First-principles data

Ru(C2H4)Cp(CO)2 adsorbed on Ru(10-11) was studied in rev-vdW-DF2 (remark: a ligand is bound by another atom than usual; some starts fell apart, so it may be short-lived), where its shortest bond from adsorbate Ru to surface Ru equals 2.63 Å, its shortest bond from adsorbate C to surface Ru equals 2.00 Å, its longest Ru-C bond length within the adsorbate equals 2.51 Å, its longest C-C bond length within the adsorbate equals 1.48 Å, its Ru-H bond length within the adsorbate equals 2.01 Å and its Ru-O bond length within the adsorbate equals 2.26 Å.